[DD-PBE0 on HSE06 geometries] wurtzite GaN, B_{Ga}-N_{i} associate, charge state +2, total spin 1/2, point group approx. Cs: total spin-up minus spin-down population of the B atoms = -0.01 electrons, total spin-up minus spin-down population of the Ga atoms = 0.10 electrons, total spin-up minus spin-down population of the N atoms = 0.91 electrons
[r2SCAN on HSE06 geometries] 4H-SiC, B_{C}-B_{C} associate, 4H polytype, charge -1, spin 1/2, on the quasi-cubic site of C and the quasi-cubic site of C, about Cs symmetry: total spin-up minus spin-down population of the B atoms = 0.45 electrons, total spin-up minus spin-down population of the C atoms = 0.30 electrons, total spin-up minus spin-down population of the Si atoms = 0.25 electrons
[PBEsol on HSE06 geometries] alpha-quartz SiO2, B_{Si}-Cu_{i} associate, q = -1, S = 1/2, approximately C2 symmetry (remark: this charge is never the stable one): total spin-up minus spin-down population of the B atoms = 0.00 electrons, total spin-up minus spin-down population of the Cu atoms = 0.33 electrons, total spin-up minus spin-down population of the O atoms = 0.47 electrons, total spin-up minus spin-down population of the Si atoms = 0.20 electrons
[DD-PBE0 on HSE06 geometries] c-Si, B_{Si}-C_{i} associate, net charge 0, spin state S = 1/2, defect symmetry ~C2v: total spin-up minus spin-down population of the B atoms = 0.01 electrons, total spin-up minus spin-down population of the C atoms = 0.50 electrons, total spin-up minus spin-down population of the Si atoms = 0.49 electrons
[DD-PBE0 on HSE06 geometries] β-Si3N4 in P6_3/m, no. 176, B_{Si} center, charge state 0, total spin 1/2, point group approx. Cs: total spin-up minus spin-down population of the B atoms = -0.01 electrons, total spin-up minus spin-down population of the N atoms = 1.01 electrons, total spin-up minus spin-down population of the Si atoms = 0.00 electrons
[r2SCAN on HSE06 geometries] cubic BN, N_{i} center, +1 charge state, S = 1, approximate D2d symmetry: total spin-up minus spin-down population of the B atoms = 0.19 electrons, total spin-up minus spin-down population of the N atoms = 1.81 electrons
[r2SCAN on HSE06 geometries] sinoite (Si2N2O), B_{Si} center, q = 0, S = 1/2, approximately C1 symmetry: total spin-up minus spin-down population of the B atoms = -0.02 electrons, total spin-up minus spin-down population of the N atoms = 0.91 electrons, total spin-up minus spin-down population of the O atoms = 0.11 electrons, total spin-up minus spin-down population of the Si atoms = 0.00 electrons
[PBEsol on HSE06 geometries] baddeleyite-type HfO2, B_{i} center, q = +2, S = 1/2, approximately C1 symmetry (remark: this charge is never the stable one): total spin-up minus spin-down population of the B atoms = 0.44 electrons, total spin-up minus spin-down population of the Hf atoms = 0.20 electrons, total spin-up minus spin-down population of the O atoms = 0.36 electrons